Computed values

formula	space group	case	method	remark	result
3C-SiC	F-43m	Sn migration by the interstitial mechanism, path: the lowest for long-range travel, charge +4	r²SCAN	a rival form or path lies close; not checked against measurements	diffusion barrier at -1.5% volume change under isotropic (hydrostatic) strain 4.913 eV; diffusion barrier at +1.5% volume change under isotropic (hydrostatic) strain 4.813 eV; lowest migration barrier over all orientations under +2% biaxial strain in the (001) plane 4.493 eV; migration energy at -1% strain under uniaxial stress along [110], most favorable orientation 4.787 eV; migration energy at +1% strain under uniaxial stress along [110], most favorable orientation 4.679 eV
HfO₂	Pca2₁	vacancy-mediated C diffusion on the O sublattice, path: the lowest for long-range travel along one line, charge 0	r²SCAN	a rival form or path lies close; not checked against measurements	diffusion barrier at -1.5% volume change under isotropic (hydrostatic) strain 1.597 eV; diffusion barrier at +1.5% volume change under isotropic (hydrostatic) strain 1.393 eV; migration energy at -2% biaxial strain in the (001) plane 1.875 eV; migration energy at +2% biaxial strain in the (001) plane 1.091 eV; migration barrier E_m, uniaxially stressed along [100] to -1% strain 1.578 eV; migration barrier E_m, uniaxially stressed along [100] to +1% strain 1.403 eV
rutile GeO₂	-	vacancy-mediated F diffusion on the O sublattice, path: the lowest for long-range travel, charge +1	r²SCAN	a rival form or path lies close; a loosely converged saddle; not checked against measurements	diffusion barrier at -1.5% volume change under isotropic (hydrostatic) strain 3.800 eV; diffusion barrier at +1.5% volume change under isotropic (hydrostatic) strain 3.127 eV; migration energy at -2% biaxial strain in the (001) plane 4.238 eV; migration energy at +2% biaxial strain in the (001) plane 2.716 eV; migration barrier E_m, uniaxially stressed along [100] to -1% strain 3.559 eV; migration barrier E_m, uniaxially stressed along [100] to +1% strain 3.355 eV
rutile SnO₂	P4₂/mnm	Li interstitial migration, path: the lowest for long-range travel along one line, charge +1	r²SCAN	not checked against measurements	diffusion barrier at -1.5% volume change under isotropic (hydrostatic) strain 0.114 eV; diffusion barrier at +1.5% volume change under isotropic (hydrostatic) strain 0.138 eV; migration energy at -2% biaxial strain in the (001) plane 0.129 eV; migration energy at +2% biaxial strain in the (001) plane 0.118 eV; migration energy at -1% strain under uniaxial stress along [100], most favorable orientation 0.108 eV; migration energy at +1% strain under uniaxial stress along [100], most favorable orientation 0.107 eV
3C-GaP	-	vacancy-mediated Al diffusion on the Ga sublattice, path: the lowest for long-range travel, charge -3	r²SCAN	a rival form or path lies close; not checked against measurements	diffusion barrier at -1.5% volume change under isotropic (hydrostatic) strain 2.080 eV; diffusion barrier at +1.5% volume change under isotropic (hydrostatic) strain 2.076 eV; lowest migration barrier over all orientations under -2% biaxial strain in the (001) plane 1.881 eV; lowest migration barrier over all orientations under +2% biaxial strain in the (001) plane 1.930 eV; migration energy at -1% strain under uniaxial stress along [110], most favorable orientation 2.013 eV; migration energy at +1% strain under uniaxial stress along [110], most favorable orientation 2.045 eV
Rh	Fm-3m	vacancy-mediated Mo diffusion on the Rh sublattice, path: the lowest for long-range travel	PBEsol	this method missed its lab check	diffusion barrier at -1.5% volume change under isotropic (hydrostatic) strain 2.140 eV; diffusion barrier at +1.5% volume change under isotropic (hydrostatic) strain 2.028 eV; lowest migration barrier over all orientations under -2% biaxial strain in the (111) plane 2.170 eV; lowest migration barrier over all orientations under +2% biaxial strain in the (111) plane 1.942 eV; migration energy at -1% strain under uniaxial stress along [100], most favorable orientation 2.046 eV; migration energy at +1% strain under uniaxial stress along [100], most favorable orientation 1.976 eV
alpha-quartz SiO₂	-	Au interstitial migration, path: the lowest for long-range travel along one line, charge -1	r²SCAN	a rival form or path lies close; not checked against measurements	diffusion barrier at -1.5% volume change under isotropic (hydrostatic) strain 0.136 eV; diffusion barrier at +1.5% volume change under isotropic (hydrostatic) strain 0.174 eV; migration energy at -2% biaxial strain in the (001) plane 0.077 eV; migration energy at +2% biaxial strain in the (001) plane 0.221 eV; migration energy at -1% strain under uniaxial stress along [100], most favorable orientation 0.123 eV; migration energy at +1% strain under uniaxial stress along [100], most favorable orientation 0.152 eV
Si₂N₂O	Cmc2₁	Li interstitial migration, path: the lowest for long-range travel along one line, charge +1	r²SCAN	not checked against measurements	diffusion barrier at -1.5% volume change under isotropic (hydrostatic) strain 0.225 eV; migration energy at -2% biaxial strain in the (001) plane 0.319 eV; migration energy at +2% biaxial strain in the (001) plane 0.046 eV; migration barrier E_m, uniaxially stressed along [100] to -1% strain 0.142 eV; migration barrier E_m, uniaxially stressed along [100] to +1% strain 0.161 eV